Calculated properties

| formula | symmetry | system | method | remark | result | observed |
|---|---|---|---|---|---|---|
| Ba₄GeTeI₂ | P2/m | - | HSE | - | calculated largest energy gap near the Fermi level 0.419 eV; calculated energy of the lowest unoccupied state relative to the highest occupied state 0.419 eV | - |
| kesterite CZTS | - | Te-on-S substitution, 1 out of 16 | r²SCAN0 | - | calculated largest energy gap near the Fermi level 2.076 eV; calculated energy of the lowest unoccupied state relative to the highest occupied state 2.076 eV | - |
| Hf₂Pt₃S₇Se₃ | - | neutral Pt antisite on the Hf site (next to 1 S and 5 Se) in a sheet, supercell of 30 atoms | HISS+SOC | - | calculated largest energy gap near the Fermi level 1.964 eV; calculated energy of the lowest unoccupied state relative to the highest occupied state 1.964 eV | - |
| Sr2CuO2Cl | R-3m | Br substituting for Cl, 1 in 4 | HSE | - | calculated largest energy gap near the Fermi level 4.222 eV; calculated energy of the lowest unoccupied state relative to the highest occupied state 4.222 eV | - |
| InBiO₄ | Cmmm | Cl-on-O substitution (next to 2 Bi and 1 In), 1 out of 16 | GGA-PBEsol | - | calculated largest energy gap near the Fermi level 1.112 eV; calculated energy of the lowest unoccupied state relative to the highest occupied state 0.000 eV | - |
| scheelite-type lithium scandium tetrafluoride | - | Br-on-F substitution, 1 out of 16 | r²SCANh | - | calculated largest energy gap near the Fermi level 5.835 eV; calculated energy of the lowest unoccupied state relative to the highest occupied state 5.835 eV | - |
| RbKAgP | Amm2 | neutral P antisite on the Ag site, supercell of 32 atoms | HSE | - | calculated largest energy gap near the Fermi level 1.215 eV; calculated energy of the lowest unoccupied state relative to the highest occupied state 1.215 eV | - |
| BaAg₂SnS₂Se₂ | C2 | P-on-Se substitution, 1 out of 8 | HSE | - | calculated largest energy gap near the Fermi level 1.008 eV; calculated energy of the lowest unoccupied state relative to the highest occupied state 0.000 eV | - |
| ordered In₀.₂Al₀.₈P₀.₈As₀.₂ | R3m | neutral As-site vacancy, supercell of 40 atoms | HISS | doubtful | calculated largest energy gap near the Fermi level 0.860 eV; net spin magnetic moment per cell 0.500 μB; max. atomic spin moment ms 0.055 μB | - |
| barium titanate | C222₁ | Y-on-Ba substitution (site 1 of 2), 1 out of 6 | r²SCAN+rVV10 | - | calculated largest energy gap near the Fermi level 2.527 eV; calculated energy of the lowest unoccupied state relative to the highest occupied state 0.000 eV | undoped BaTiO3 (perovskite, P4mm): band gap 3.3 eV (approximate) |
| SrSiO3 | Pm-3m | - | DD-PBE0 | - | calculated largest energy gap near the Fermi level 5.723 eV; calculated energy of the lowest unoccupied state relative to the highest occupied state 5.723 eV | - |
| BiSb3S6 | P21/m | As substituting for Sb (site 1 of 3), 5.56% As | HSE | - | calculated largest energy gap near the Fermi level 1.508 eV; calculated energy of the lowest unoccupied state relative to the highest occupied state 1.508 eV | - |
| chalcopyrite-type CuPN₂ | - | Te-on-P substitution, 1 out of 8 | GGA-PBEsol | - | calculated largest energy gap near the Fermi level 0.956 eV; calculated energy of the lowest unoccupied state relative to the highest occupied state 0.000 eV | - |
| Cu3PS4 | Pmn21 | Fe substituting for P, 1 in 4 | HSE | doubtful: the moment doesn't fit the electron count, so bands are partly filled on this k-mesh | calculated largest energy gap near the Fermi level 1.377 eV; calculated energy of the lowest unoccupied state relative to the highest occupied state 0.000 eV; net spin magnetic moment per cell 3.25 μB; max. atomic spin moment ms 3.628 μB | - |
| BaSbGaS₄ | P2₁/m | Cd-on-Ga substitution, 1 out of 4 | HSE | - | calculated largest energy gap near the Fermi level 2.610 eV; calculated energy of the lowest unoccupied state relative to the highest occupied state 0.000 eV | - |
| Ga₅AlAs₃Sb₃ | Cm | neutral interstitial F, supercell of 36 atoms | OFR2 | - | calculated largest energy gap near the Fermi level 0.383 eV; calculated energy of the lowest unoccupied state relative to the highest occupied state 0.000 eV | - |